Computed values

PBEsol gives Ga3Al4P7 in R3m, No. 160 (R3m ordering, 29% unlike pairs) a relative energy vs. the R3m ordering with 43% heteroatomic pairs of -0.842 meV atom⁻¹.

PBE gives Al7P4As3 in R3m, No. 160 (R3m ordering, 14% unlike pairs) a relative energy vs. the R3m ordering with 43% heteroatomic pairs of -0.119 meV atom⁻¹.

revPBE+D3(BJ) predicts that In2Ga2AlAs5 in R3m, No. 160 (R3m ordering, 21% unlike pairs) (remark: doubtful: it includes the strain energy of another functional's geometry) has a relative energy vs. the R3m ordering with 43% heteroatomic pairs of -0.101 meV atom⁻¹.